Calculated properties

| crystal | symmetry | method | electronic DOS in a window of about ±0.2 eV centered on the Fermi energy [states/eV per atom] | spin polarization P close to the Fermi level [%] | maximum spin magnetic moment on a single atom [Bohr magnetons] |
|---|---|---|---|---|---|
| CrN₅Ti₃V | R3m, No. 160 | TM | 0.439 | -6.35 | 2.236 |